DFT results

| formula | system | method | Rh 3d5/2 binding energy (referenced to the Fermi level, calibrated to one measured line) [eV] | Rh 3d5/2 relative binding energy (substrate line set to zero) [eV] |
|---|---|---|---|---|
| bare Rh(111) | surface Rh atom (bonded to 9 Rh, and to O of the adsorbate; 0.1 Å above the adsorbate-free surface's top heavy atom) beside intact adsorbed H2O, coverage 1.01 per nm² | RPBE ΔSCF on r2SCAN+rVV10 geometries | 306.98 | -0.24 |